DFT results

* MnNb2Si3 (No. 194): DFT-r2SCAN rigidity modulus 130 GPa, modulus of elasticity in tension 324 GPa, Poisson ratio 0.24, density ρ 6.72 g/cc, hydrostatic bulk modulus 211 GPa, universal anisotropic index 0.11
* C11H12O7S (No. 11): DFT-HSE06 calculated lowest direct bandgap 4.53 eV, calculated SOC-corrected band gap 4.49 eV
* Ga6RuSr (No. 123): DFT-r2SCAN Sr 4d PDOS at E_F (states/eV/Sr atom) 0.27, Ru 4d PDOS at E_F (states/eV/Ru atom) 0.98, Ga 4s PDOS at E_F (states/eV/Ga atom) 0.034, Ga 4p PDOS at E_F (states/eV/Ga atom) 0.27
* Sc2Eu3O7 (No. 36): DFT-r2SCAN spin polarisation of the current 63 %